First-principles data

Formula	Case	Method	S (900 K, doping 1e+18 cm⁻³) [uV/K]	S (900 K, doping 1e+19 cm⁻³) [uV/K]	S (900 K, doping 1e+20 cm⁻³) [uV/K]
chalcopyrite CuAlSe2	electrons	HSE06 + spin-orbit coupling	-410	-221	-95